Calculated properties

## SrIrIn (C2/m)
r²SCAN results
electric field gradient (EFG) V_zz at iridium nuclei: 5.16 ×10²¹ V/m²
iridium electric field gradient (EFG) asymmetry parameter: 0.33

## CaPdAgAu (I-4m2)
r²SCAN results
electric field gradient (EFG) V_zz at gold nuclei: 18.9 ×10²¹ V/m²
gold electric field gradient (EFG) asymmetry parameter: 0.00

## WFe2Pt (P4/mmm)
r²SCAN results
electric field gradient (EFG) V_zz at tungsten nuclei: -0.95 ×10²¹ V/m²
electric field gradient (EFG) V_zz at platinum nuclei: 11.6 ×10²¹ V/m²
platinum electric field gradient (EFG) asymmetry parameter: 0.00

## PdPt2Cu6 (R-3m)
r²SCAN results
electric field gradient (EFG) V_zz at platinum nuclei: -12.5 ×10²¹ V/m²
platinum electric field gradient (EFG) asymmetry parameter: 0.00